r²SCAN+rVV10 gives MoO2Cl2 adsorbed on bare Pd(111) (coverage 0.95 per nm², intact) (remark: at best metastable, as a reacted form is lower in r2SCAN+rVV10) a closest bonding distance of adsorbate Mo to surface Pd of 2.52 angstrom, a closest bonding distance of adsorbate Cl to surface Pd of 2.38 angstrom, a closest bonding distance of adsorbate O to surface Pd of 2.24 angstrom, a largest-magnitude change in Mo-Cl bond length on adsorption (signed) of 0.207 angstrom and a largest-magnitude change in Mo-O bond length on adsorption (signed) of 0.056 angstrom.